Calculated properties

When tetragonal InGa₂Al₃P₆ (P-4m2, No. 115) (P = 0.5 GPa) is calculated with r²SCAN, the average volume per atom is 21.1 Å³/atom. When hexagonal V₅WN₆ (P-62m, No. 189) is calculated with r²SCAN (remark: doubtful: the cell and its end members may not have kept one structure), the energy relative to the composition-weighted average of WN and VN in their P-6m2 forms is -68.09 meV atom⁻¹. We ran vdW-DF-cx on MgTaAu2 (I4/mmm) and found that its density of states N(E) averaged over approximately E_F ± 0.2 eV is 0.552 states/eV per atom and its mean Fermi speed is 4.822 10⁵ m/s. When Bi2Rh (C2/m) is calculated with GGA-PBEsol, the highest Γ-point phonon frequency of the simulation cell is 132.7 cm-1.